Simulation summary

crystal; case; method; adsorption energy E_ads (negative = exothermic) [eV]
C₂H₂/m-ZrO₂(1̄11) (clean surface); molecular adsorbate, areal density 0.75 nm⁻²; r2SCAN+rVV10; -1.10